m-hafnia, Y-S pair (YHf–SO), charge +3, on the O site with 3 Hf at 2.04 to 2.14 Å, atom: O with 1 S at 1.73 Å, 2 Hf at 2.17 to 2.34 Å and 1 Y at 2.28 Å, 1.7 Å from the defect; HSE06 ΔSCF on r2SCAN geometries (remark: such values missed their lab check); core-level O 1s binding-energy shift (relative to the same site in the perfect crystal): 2.19 eV; core-level O 1s binding-energy shift (relative to the mean over O's sites in the perfect crystal): 1.94 eV